Calculated properties

DFT (r2SCAN) predicts that the NbOI2-type NbOBr2 monolayer (at +2% strain along the metal-oxygen chain axis with the other axis held, relaxed from a polar start) (remark: not checked against measurements) has a lattice constant along the metal-oxygen chain axis of 3.963 Å, a lattice constant along the halogen-bridged axis of 7.033 Å, a thickness between its outer atomic planes of 4.19 Å, a metal dimerization (long minus short metal-metal distance across the halogen bridges) of 1.005 Å, an in-plane 2D polarization of 197 pC/m and an effective charge of a metal atom over its polar displacement of 8.9 e.
DFT (r2SCAN) predicts that NbOI2-type TaOClI monolayer, Cl above / I below (relaxed from a polar start) (remark: not checked against measurements; it has no polar well) has a lattice constant along the metal-oxygen chain axis of 3.855 Å, a lattice constant along the halogen-bridged axis of 7.122 Å, a thickness between its outer atomic planes of 4.26 Å, a metal dimerization (long minus short metal-metal distance across the halogen bridges) of 1.133 Å and an electrostatic potential step (vacuum above minus below) of -1.034 V.